At the MACE-MPA-0 (machine-learned potential) level, ScGa2AlN4 in P2/m shows a VRH shear modulus G of 100.6 GPa, a Young's modulus E in the Hill approximation of 260.9 GPa, a Voigt-Reuss-Hill Poisson ratio ν_VRH of 0.296, an aggregate compressional wave velocity V_P of 7.882 km/s, a polycrystalline transverse sound velocity of 4.241 km/s and a Debye temperature from elastic wave velocities of 656.0 K.
According to DFT (PBEsol), Co2CuAl3 in Cmmm has a bulk modulus B of 171 GPa.
According to r2SCAN+SOC, Mg2STe in R3m (sheared by +1.5% between the [1-100] and [0001] axes) has a calculated lowest direct band-gap energy E_dir of 1.806 eV.
According to HLE16, CuPt-ordered GaAlAs2 in R3m (-0.75% biaxial strain in the (0001) plane) has a calculated lowest direct band-gap energy E_dir of 1.302 eV.
At the LDA+SOC level, IrRhCdPb in F-43m shows a lowest zone-center optical phonon frequency (negative if imaginary) of 108.7 cm⁻¹.
At the optB88-vdW level, Co2Fe3 in C2/m ((001) plane strained biaxially by +2.4%, remaining dimensions unchanged) shows a total magnetic moment per atom of 2.26 μB per atom.
At the r2SCAN meta-GGA level, RbCd4P2As in R-3m (+0.5% (0001) biaxial strain) (remark: without LO-TO splitting) shows a highest Γ-point phonon frequency of 273 cm⁻¹.
At the vdW-DF level, Ca4AsS2Cl in I4/mmm shows a calculated band gap E_g of 1.65 eV.